First-principles data

GW (G0W0 from PBE) run on zinc-blende AlN finished: calculated energy gap = 4.75 eV; vs measured: band gap 5.34 eV (zincblende)
MACE-MPA-0 (machine-learned potential) run on L12 Fe3Pd [Pm-3m], (111) surface, 6.5 Å film finished: surface energy per unit area = 1.69 J m⁻²
revPBE run on Ga4AlP5(100) slab [Imm2], 3.9 Å thick finished: calculated energy gap = 2.09 eV
r2SCAN run on zinc-blende SiGe(110) slab, 7.9 Å layer with hydrogen surface passivation finished: E_surf with the bulk solid and H2 molecules as reference states = 0.230 J m⁻²
PBEsol run on Na2MgSe2 [P-4m2] finished: average high-frequency dielectric constant = 3.944, long-wavelength index of refraction (isotropic average) = 1.986, Δn (n_e − n_o) = -0.117
revPBE+D3 run on GaAl2Sb3 [Imm2], (100) surface, 4.4 Å film (remark: doubtful: it includes the strain energy of another functional's geometry) finished: surface energy per unit area = 0.64 J m⁻²
WC run on Ge3Sn(110) slab [C2/m], 8.0 Å layer with hydrogen surface passivation (remark: doubtful: it includes the strain energy of another functional's geometry) finished: E_surf with the bulk solid and H2 molecules as reference states = 0.293 J m⁻²
PBE run on β-Ge3N4 [P63/m], S substituting for N (site 1 of 2), 1 in 16 finished: cell length a = 8.311 Å, lattice parameter c = 3.155 Å, average distance from the impurity site to the 3 nearest atoms = 2.274 Å, per-atom volume change ΔV/V_0 = 5.973 %